DFT results

Within r2SCAN+rVV10, a (121)-oriented InK3As2 surface [Ibam] is found to have a surface energy of 0.4 J/m².
a (001)-oriented CdMgGe2P4 surface [I-4] was studied in r2SCAN, where its surface energy equals 0.9 J/m².
a (331)-oriented half-Heusler CoMnSb surface [F-43m] was studied in r2SCAN, where its surface energy equals 1.4 J/m².
a (100)-oriented Sn2Cu9Y surface [P4/mbm] was studied in r2SCAN, where its surface energy equals 1.4 J/m².
a (010)-oriented ZrY3N4 surface [Cmmm] was studied in r2SCAN+rVV10, where its surface energy equals 1.5 J/m².
a (112)-oriented W2Sc5C7 surface [C2/m] was studied in r2SCAN+rVV10, where its surface energy equals 1.6 J/m².
Within r2SCAN, a (111)-oriented Sn2Ni2NbSc surface [I-42d] (nonmagnetic calculation) (remark: may be polar) is found to have a surface energy of 2.0 J/m².
The (132) surface of Cd2ZnS3 [Imm2] was studied in r2SCAN, where its surface energy equals 0.5 J/m².
a (010)-oriented MgB2O4 surface [Pbcn] was studied in r2SCAN, where its surface energy equals 0.7 J/m².
a (110)-oriented Co3Ti2Zr surface [P4/mmm] was studied in r2SCAN, where its surface energy equals 2.1 J/m².
Within RPBE, the (112) surface of BaRu4Sn6 [I-42m] is found to have a surface energy of 0.9 J/m².
a (1-10)-oriented CuAg2PO4 surface [P1] was studied in r2SCAN, where its surface energy equals 0.5 J/m².
Within r2SCAN+U+rVV10, a (331)-oriented double perovskite MoNiBa2O6 surface [Fm-3m] (remark: may be polar) is found to have a surface energy of 1.4 J/m².
Within r2SCAN+rVV10, a (100)-oriented SnPb3O5 surface [P21] is found to have a surface energy of 0.5 J/m².
Within r2SCAN+rVV10, the (001) surface of AgAl5Te8 [P-42m] is found to have a surface energy of 0.3 J/m².
Within PBEsol, a (0001)-oriented rocksaline MoMgN2 surface is found to have a surface energy of 2.6 J/m².